First-principles data

At the hybrid DFT (HSE06) level, monoclinic BeB2O4 (Cc) shows a ΔE_f of -2.59 eV atom⁻¹.
At the DFT-PBE level, tetragonal OsScSr2O6 (I4/m) shows a net magnetic moment μ of 0.00 μB per atom.